amorphous oxide of In and Zn in the atomic ratio 1:1, In atom (neighbours O at 2.02, 2.12, 2.13, 2.17 and 2.23 Å; nearest metal In at 3.22 Å; 2.8 Å from the defect) at interstitial H (charge +1; as a hydroxyl; nearest metals In at 2.6 Å, In at 2.6 Å, In at 2.7 Å, In at 2.8 Å and In at 2.8 Å)
functional: HSE06 ΔSCF on r2SCAN geometries
remark: not checked against measurements; a learned potential made the glass; includes a lasting rearrangement of the glass; without the cell's charged background, about 0.2 eV higher per unit of positive charge
In 3d core-level shift (CLS) from the mean In binding energy in the pristine film: 0.26 eV

amorphous oxide with a metal composition of In:Ga:Zn = 2:1:1, In atom (with a share of the trapped electrons; neighbours O at 2.08, 2.09 and 2.17 Å; nearest metal Zn at 2.86 Å; 1.47 Å from the defect) at an O vacancy (charge 0; the missing O was bonded to 1 In, 1 Ga and 2 Zn; nearest metals In at 1.5 Å, Ga at 1.8 Å, Zn at 1.8 Å, Zn at 2.8 Å and Ga at 3.7 Å)
functional: LAK ΔSCF on r2SCAN geometries
remark: not checked against measurements; a learned potential made the glass
In 3d core-level shift (CLS) from the mean In binding energy in the pristine film: -0.33 eV